Calculated properties

| Crystal | Case | Theory | Remark | net GPC (Sc, 100 °C) [atoms/nm²] |
|---|---|---|---|---|
| ScCl3/Si2Cl6/H2 thermal ALD of ScSi on Sc/Si-terminated ScSi(010), cell axes ordered c < a < b | doses: 10 Pa for 2 s then 100 Pa for 10 s then 100 Pa for 10 s, with 5 s purges | a mean-field microkinetic model on optB88-vdW//rev-vdW-DF2 (worse than guessing on published processes) | this model missed its lab check; the model has no silicide that is richer in Si; some by-products' volatility is assumed; saturation is unsure, as dense layers rebuild the surface; no growth of ScSi, with solid ScCl3 favoured; that may be false, as this functional puts deposition too far uphill | 0.00 |